diamond cubic Si in Fd-3m, complex formed by interstitial silicon and a germanium substitutional, charge +1, spin 1/2, about Cs symmetry, nucleus: Si with 3 Si at 2.37 to 2.39 Å and 1 Ge at 2.42 Å, 2.8 Å from the atom with the most spin
functional: PBEsol on HSE06 geometries
remark: this charge is never the stable one
local spin population from Voronoi analysis: 0.013 electrons

4H-SiC, complex formed by a vacancy on the carbon sublattice and titanium substituting for silicon, 4H polytype, charge +1, spin 1/2, on the hexagonal site of C and the quasi-cubic site of Si, about Cs symmetry, nucleus: Ti with 3 C at 2.00 to 2.13 Å, part of the defect and with the most spin
functional: DD-PBE0 on HSE06 geometries
local spin population from Voronoi analysis: 0.420 electrons

α-quartz SiO2, complex formed by a hydrogen interstitial defect and a vacancy on the silicon sublattice, charge +1, spin 1, about C1 symmetry, nucleus: Si with 4 O at 1.61 to 1.70 Å, 3.7 Å from the atom with the most spin
functional: r2SCAN on HSE06 geometries
local spin population from Voronoi analysis: 0.000 electrons

HfO2 in Pca21, N on O's site next to a vacancy of O, charge 0, spin 1/2, on the O site with 3 Hf at a mean 2.10 Å and the O site with 4 Hf at a mean 2.18 Å, about C1 symmetry, nucleus: Hf with 5 O at 2.08 to 2.19 Å and 1 N at 2.12 Å, 3.92 Å from the atom with the most spin
functional: PBEsol on HSE06 geometries
remark: the electron may be partly the host's own
local spin population from Voronoi analysis: 0.159 electrons